First-principles data

compound & space group & functional & E_f [eV per atom] \\
\hline
Cu3Cl4 & I-42m & DFT-r2SCAN & -0.69 \\